Simulation summary

When CaIn (space group Pm-3m, no. 221) (r2SCAN structure) is calculated with r2SCAN+SOC (remark: the lattice has imaginary phonons at 295 K in one or more functionals), the areal ballistic conductance for transport normal to the (001) plane is 0.488 ×10¹⁵ S/m², the areal ballistic conductance for transport normal to the (110) plane is 0.598 ×10¹⁵ S/m² and the areal ballistic conductance for transport normal to the (111) plane is 0.658 ×10¹⁵ S/m².
We ran scalar-relativistic PBE0 on a pair of neutral Be and Ne atoms in vacuum (lowest electronic state found, classical scattering by the repulsive part of the potential, by centre-of-mass energy) (remark: not checked against measurements) and found that its diffusion cross-section Q⁽¹⁾ at E = 100 eV is 1.24 Å², its diffusion cross-section Q⁽¹⁾ at E = 300 eV is 0.606 Å², its diffusion cross-section Q⁽¹⁾ at E = 1000 eV is 0.199 Å² and its diffusion cross-section Q⁽¹⁾ at E = 3000 eV is 0.0627 Å².
We ran scalar-relativistic r2SCAN on a pair of neutral I and Hg atoms in vacuum (lowest electronic state found, relative to the separate atoms) (remark: not checked against measurements) and found that its two-body interaction energy at 2.6 Å separation is -0.724 eV.
When a Cl atom (bonded to In; accepting an H bond from O) of intact adsorbed InCl3 on am-SiO2 with a surface OH concentration of 4.1 per nm² (coverage 0.69 per nm²) is calculated with r2SCAN+rVV10 (remark: one small patch, and a learned potential made the glass; the surface is metastable, as it has a lower form), the length of the Cl–In bond is 2.38 Å, the H-to-acceptor distance in the hydrogen bond received from oxygen is 2.22 Å and the perpendicular height above the outermost heavy atom of the adsorbate-free substrate is 1.7 Å.
When P substituting for Si at the (113) twin boundary in C54 TiSi2 (one solute atom per 0.72 nm², with a the shortest axis and c the longest) is calculated with r2SCAN meta-GGA (remark: not checked against measurements; the fracture surfaces are metastable), the change in Griffith work of interfacial separation per solute atom (Rice-Wang, negative if embrittling), solute kept at the site where cleavage finds it is -0.45 eV, the change in ideal work of separation per area, solute remaining where cleavage leaves it is -0.10 J m⁻² and the free-surface segregation energy ΔE_seg^FS in TiSi2, relative to the solute on a substitutional bulk site, with the solute where cleavage leaves it (negative = segregation favored) is -0.65 eV.
When interstitial F in amorphous In-Zn-O with an In/Zn atomic ratio of 1/2 (at a site where it rests at charge -1 as a fluoride ion, with F bonded to In at 2.23 Å, Zn at 2.32 Å, In at 2.53 Å, In at 2.56 Å, Fermi level at the conduction band minimum, against ½F2) is calculated with r2SCAN meta-GGA (remark: a learned potential made the glass; not checked against measurements; one site in one model), the charged-state formation energy (q = -1) is -3.07 eV.
When the gas-phase dissociation AlMe(OSiH3) → AlMe + SiH3O is calculated with r2SCAN-D4//ωB97X-D3(BJ) (remark: not checked against measurements), the dissociation energy at 0 K is 4.39 eV.
When an O vacancy (charge +1; the missing O was bonded to 2 In and 1 Ga; nearest metals Ga at 1.9 Å, In at 2.1 Å, In at 2.4 Å, Ga at 3.0 Å and Ga at 3.4 Å) in amorphous ternary oxide containing indium and gallium in a mole ratio of 1 to 2 is calculated with LAK on r2SCAN geometries (remark: not checked against measurements; a learned potential made the glass; this form is never the stable one in HSE06), the second-moment width √M_2 of the full In, Ga and H ESR hyperfine envelope is 188.2 mT, the residual In, Ga and H hyperfine-induced ESR width without the dominant nucleus (SD of the full spectrum about its centre) is 41.2 mT and the PR_spin (fraction of cell, ≈180 atoms) is 0.052.